compound & symmetry & theory & V/N [Å3/atom] \\
\hline
Cu$_8$Ir & I4/mmm & DFT (PBEsol) & 11.7 \\